InGaZnO<sub>4</sub> in a low-density amorphous state at 5.53 g/cm³, In atom (neighbours O at 2.05, 2.10, 2.15 and 2.20 Å; H at 2.01 Å; nearest metal Zn at 2.97 Å; 2.01 Å from the defect) at an O vacancy holding one H (charge 0; as H on metal; the missing O was bonded to 1 In and 2 Zn; nearest metals Zn at 1.5 Å, Zn at 2.2 Å, In at 2.3 Å, Ga at 3.0 Å and Zn at 3.4 Å) by r2SCAN (remark: not checked against measurements; a learned potential made the glass; it may ionize in a larger cell; this method's Ga and In couplings were 30 to 70% too small in two measured radicals; the isotropic part lacks core polarization; this form is never the stable one in HSE06) -> isotropic hyperfine constant A<sub>iso</sub> of ¹¹⁵In 609 MHz, ¹¹⁵In HFCC (smallest-magnitude principal component) 579 MHz, ¹¹⁵In A-tensor principal value (middle by absolute value) 583 MHz, largest-magnitude principal value of the ¹¹⁵In hyperfine tensor 664 MHz